Computed values

Nb$_3$B$_4$ (niobium boride) in Immm by SCAN → near-Fermi-level density of states (DOS, window half-width ≈ 0.2 eV) 0.283 states/eV per atom
CoNiPt$_2$ intermetallic in P$\bar{6}$m2 by WC → magnetization M 0.81 Bohr magnetons per atom
Fe$_3$B (iron boride) in I$\bar{4}$2m by MACE-MPA-0 (machine-learned potential) → compression modulus 198 GPa
PbNa$_2$GeO$_4$ in I222, keeping the PbAg$_2$GeO$_4$ lattice by SCAN0 → calculated VBM–CBM gap 4.77 eV
ZrScTi$_2$V$_2$Ru$_2$ in P$\bar{4}$m2 by r²SCAN+D3(BJ) → magnetization M 0.00 Bohr magnetons per atom
TaIrSi (tantalum iridium silicide) in Pnma by HSE → elastic Debye temperature θ$_D$ 422.3 K
NbCo$_2$ intermetallic in P6$_3$/mmc, +0.8% (0001) biaxial strain by rVV10 → near-Fermi-level density of states (DOS, window half-width ≈ 0.4 eV) 1.487 states/eV per atom, spin polarisation near the Fermi level -5.36 %, largest on-site spin moment 0.550 μ_B
ordered Hf$_{0.75}$Ti$_{0.25}$TaSi in Amm2, -3% [010] uniaxial strain, lateral dimensions fixed by HSE → calculated VBM–CBM gap 0.00 eV
In$_3$P$_2$As in P$\bar{4}$m2, P$\bar{4}$m2 chemical order, 44% hetero-pairs by PET-OMAD-S (machine-learned potential) → compression modulus 61 GPa
CaPbCl$_4$ (calcium lead chloride) in C2/m by LDA (remark: doubtful: it includes the strain energy of another functional's geometry) → formation enthalpy -1.92 eV atom⁻¹
GaCu$_2$Ag intermetallic in P4/mmm by r²SCAN (remark: without LO-TO splitting) → highest-frequency Γ mode without LO–TO splitting 212 1/cm
MgLa$_2$SiO$_6$ in R$\bar{3}$ by SevenNet-0 (machine-learned potential) → C44 58.33 GPa, isotropic Poisson ratio (VRH) 0.355, speed of sound (longitudinal, polycrystalline) 6.295 km s⁻¹, polycrystalline transverse sound velocity 2.982 km s⁻¹, elastic Debye temperature θ$_D$ 443.5 K
PrAg7O12 in No. 204 by OFR2 → near-Fermi-level density of states (DOS, window half-width ≈ 0.4 eV) 0.333 states/eV per atom
ordered Sn$_{0.25}$Ge$_{0.75}$O$_2$ in C2/m by r²SCAN → unit cell dimension a 8.955 Å, unit-cell parameter b 5.940 Å, lattice constant c 4.515 Å, D$_{calc}$ 6.426 g/cc, average nearest-neighbor distance ⟨d$_{NN}$⟩ 1.903 Å, lattice angle β of the conventional cell 90.81 degrees
ordered Ba$_{2.5}$Sr$_{1.5}$CaZn in I4mm, I4mm chemical order, 53% hetero-pairs by HSE12s+SOC → calculated VBM–CBM gap 0.00 eV
Se in C2221, -2% uniaxial strain along [010] by TASK → direction-averaged hole mass m$_h$ (harmonic mean) 0.886 m_e [experiment: unstrained Se (trigonal, P3121): hole mass = 1.4 m_e (density-of-states)]
Lu$_2$ZnSi$_2$ (lutetium zinc silicide) in Immm by HSEsol+SOC → near-Fermi-level density of states (DOS, window half-width ≈ 0.2 eV) 0.473 states/eV per atom
KAgMnCl$_6$ (potassium silver manganese chloride) in P312 by LDA → largest on-site spin moment 2.743 μ_B
OsP$_4$ (osmium phosphide) in C222$_1$ by r²SCAN+rVV10 → calculated VBM–CBM gap 0.85 eV [experiment: OsP4 (r, CdP4 type, P21/c): band gap = 0.4 eV (powder, 300 to 500 K, thermal gap, twice the resistivity activation energy, resistivity vs temperature)]
NbGeO$_4$ in I$\bar{4}$ by r²SCAN (remark: doubtful: two programs disagree under PBEsol) → formation enthalpy -1.96 eV atom⁻¹
TiSi (titanium silicide) in P4/mmm, keeping the TiAl lattice by HSE → calculated VBM–CBM gap 0.00 eV [experiment: unstrained TiSi (Pnma): band gap = 0 eV (metallic, no gap)]
UNi$_2$B$_2$C in I4/mmm by GGA-PBEsol → unit cell dimension a 3.446 Å, lattice constant c 10.46 Å, D$_{calc}$ 10.40 g/cc, average nearest-neighbor distance ⟨d$_{NN}$⟩ 1.843 Å
C$_{12}$H$_4$F$_4$Cl$_2$Se$_2$ in P$\bar{1}$, -0.5% strain applied along the [010] axis by r²SCAN+D3(BJ) (remark: doubtful) → electron effective mass 4.92 m_e
ordered Mg$_{0.75}$Hg$_{0.25}$Se in Pmm2 by GGA-PBEsol (remark: doubtful) → low-frequency dielectric constant 9.8